Task: estimate the r²SCAN result for LiPt2Al4 intermetallic (space group R-3m).
Answer: contrast of the reflectance between polarisations at 800 nm 1 points

Task: estimate the r²SCAN result for half-Heusler MgCuSn.
Answer: contrast of the reflectance between polarisations at 800 nm 0 points